DFT (PBEsol) run on YAlO3 (space group I4/mcm) (remark: doubtful: it includes the strain energy of another functional's geometry) finished: energy of formation = -3.45 eV/atom; vs lab value: YAlO3 (perovskite, Pnma): formation enthalpy = -1813.4 kJ/mol (298 K)
DFT (r2SCAN) run on Pt3Se4Te2, 2D sheet (remark: doubtful: it includes the strain energy of another functional's geometry) finished: energy of formation = -0.40 eV/atom
r2SCAN+D4 run on CaCd2ZnO4 (space group Amm2) (remark: doubtful: it includes the strain energy of another functional's geometry) finished: energy of formation = -1.74 eV/atom
DFT (r2SCAN) run on Ca3In (space group Fm-3m) finished: energy of formation = -0.28 eV/atom
DFT (PBE) run on Sc3YGa2N6 (space group Cm) (remark: doubtful: it includes the strain energy of another functional's geometry) finished: energy of formation = -1.25 eV/atom
DFT (LDA) run on VSnS4 (space group P-3m1) (remark: doubtful: it includes the strain energy of another functional's geometry) finished: energy of formation = -0.70 eV/atom
DFT (PBEsol) run on Ca2TiNbO6 (space group P4/mmm) finished: energy of formation = -3.06 eV/atom
DFT (r2SCAN) run on zinc-blende TiC finished: energy of formation = -0.36 eV/atom; vs lab value: TiC (Fm-3m): formation enthalpy = -44.1 kcal/mol (298 K, composition TiC0.996, corrected with newer TiO2 formation heat, combustion calorimetry)